When a tin-for-aluminum substitution in Nb4Al3 (Cmmm, no. 65) (1 of 12 replaced) is calculated with SCAN+rVV10 (remark: doubtful: it includes the strain energy of another functional's geometry), the substitutional energy is 0.8 eV.
We ran DFT (LDA) on a lead-for-antimony substitution in Ti4C2SbP (P-6m2, no. 187) (1 of 4 replaced) (remark: doubtful: it includes the strain energy of another functional's geometry) and found that its substitutional energy is 0.2 eV.